{"compound": "HfRhAs", "space_group": "P-62m", "system": "(10-10) surface plane, 22.9 Å film", "method": "PET-MAD-S 1.6 (machine-learned potential)", "surface energy [J/m²]": 2.10}
{"compound": "TiIr4Al5", "space_group": "P4/mmm", "system": "(110) surface, 8.3 Å film", "method": "mBEEF", "remark": "doubtful: it includes the strain energy of another functional's geometry", "surface energy [J/m²]": 2.25}
{"compound": "MgLaPd", "space_group": "P-62m", "system": "(10-10) surface plane, 19.8 Å film", "method": "r2SCAN+SOC", "remark": "doubtful: it includes the strain energy of another functional's geometry", "surface energy [J/m²]": 1.04}
{"compound": "AuCu2Sn3", "space_group": "R-3", "system": "(11-20) surface plane, 7.3 Å film", "method": "DFT (PBEsol)", "surface energy [J/m²]": 0.89}
{"compound": "Hf6C5O", "space_group": "C2/m", "system": "(010) surface plane, 14.6 Å film", "method": "HSE06 hybrid DFT", "remark": "doubtful: it includes the strain energy of another functional's geometry", "surface energy [J/m²]": 4.48}
{"compound": "BaMg2AgGa", "space_group": "I4mm", "system": "(100) surface, 9.3 Å film", "method": "HSE06 hybrid DFT", "remark": "doubtful: it includes the strain energy of another functional's geometry", "surface energy [J/m²]": 0.73}
{"compound": "HfNiGe2", "space_group": "P4/nmm", "system": "(100) surface plane, 5.7 Å film", "method": "r2SCAN meta-GGA", "surface energy [J/m²]": 1.81}
{"compound": "Rb2CoF4", "space_group": "I4/mmm", "system": "(001) surface, 20.5 Å film", "method": "r2SCAN meta-GGA", "surface energy [J/m²]": 0.16}
{"compound": "MoRhCo2", "space_group": "P3m1", "system": "(11-20) surface, 8.0 Å film", "method": "DFT (PBEsol)", "surface energy [J/m²]": 2.71}
{"compound": "LaScPt2Zn", "space_group": "I-4m2", "system": "(100) surface plane, 4.1 Å film", "method": "HSE06 hybrid DFT", "remark": "doubtful: it includes the strain energy of another functional's geometry", "surface energy [J/m²]": 1.19}
{"compound": "Pd3AsSe", "space_group": "C2/m", "system": "(100) surface, 15.3 Å film", "method": "DFT (PBEsol)", "surface energy [J/m²]": 0.60}
{"compound": "La4InTe3", "space_group": "I4/mmm", "system": "(100) surface plane, 12.8 Å film", "method": "HSE12", "remark": "doubtful: it includes the strain energy of another functional's geometry", "surface energy [J/m²]": 0.50}